First-principles data

HSE06 gives an O vacancy holding one H (charge 0; as H on metal; the missing O was bonded to 3 In; nearest metals In at 2.2 Å, In at 2.3 Å, In at 2.4 Å, Zn at 3.2 Å and In at 3.7 Å) in amorphous InGaZnO4 with a low mass density of 4.75 g cm⁻³ (remark: not checked against measurements; a learned potential made the glass; it may ionize in a larger cell) an energy with respect to the mean of the two adjacent charge states (positive means this state is never stable) of 1.34 eV.

HSE06 predicts that an O vacancy holding one H (charge 0; as H on metal; the missing O was bonded to 1 In, 1 Ga and 1 Zn; nearest metals Zn at 1.7 Å, Ga at 2.0 Å, In at 2.6 Å, Ga at 3.1 Å and Ga at 3.3 Å) in amorphous mixed oxide of indium, gallium and zinc in the atomic proportions 1:2:1 (remark: not checked against measurements; a learned potential made the glass; it may ionize in a larger cell) has an energy with respect to the mean of the two adjacent charge states (positive means this state is never stable) of 0.63 eV.